First-principles data

H_O in low-density a-InGaZnO4 (5.53 g/cm³), charge -1, with H bonded to Ga at 1.58 Å, and 2.50 Å from the nearest O
functional: r2SCAN
remark: a learned potential made the glass; this method's wavenumbers just missed their lab check
ω_max of H (harmonic): 1820 1/cm
H Bader charge: -0.45 e

O vacancy holding one H in amorphous In-Ga oxide (In:Ga = 1:5), charge +1, with H bonded to Ga at 1.59 Å, and 2.59 Å from the nearest O
functional: r2SCAN
remark: a learned potential made the glass; this method's wavenumbers just missed their lab check
ω_max of H (harmonic): 1794 1/cm
H Bader charge: -0.45 e

interstitial H in a non-crystalline In-Ga-Zn mixed oxide (In:Ga:Zn = 1:4:1 by moles of metal), charge -1, with H bonded to In at 1.90 Å, In at 2.10 Å, and 2.48 Å from the nearest O
functional: r2SCAN
remark: a learned potential made the glass; this method's wavenumbers just missed their lab check
ω_max of H (harmonic): 1271 1/cm
H Bader charge: -0.47 e

interstitial H in a non-crystalline In-Ga-Zn mixed oxide (In:Ga:Zn = 1:3:2 by moles of metal), charge -1, with H bonded to Ga at 1.55 Å, and 2.33 Å from the nearest O
functional: r2SCAN
remark: a learned potential made the glass; this method's wavenumbers just missed their lab check
ω_max of H (harmonic): 1942 1/cm
H Bader charge: -0.37 e